Calculated properties

1. nickel monoaluminide (NiAl) (Pm-3m, #221), tensile axis ∥ [211], all other σ_ij = 0: DFT (r2SCAN) d(Ni–Ni) (most elongated Ni–Ni bond, tensile strain ε = 12.5%) 3.310 Å, d(Ni–Ni) (most elongated Ni–Ni bond, tensile strain ε = 15%) 3.393 Å, d(Ni–Ni) (most elongated Ni–Ni bond, tensile strain ε = 17.5%) 3.470 Å, d(Ni–Ni) (most elongated Ni–Ni bond, tensile strain ε = 18.1%) 3.493 Å, d(Ni–Ni) (most elongated Ni–Ni bond, tensile strain ε = 18.8%) 3.515 Å, d(Ni–Ni) (most elongated Ni–Ni bond, tensile strain ε = 20%) 3.550 Å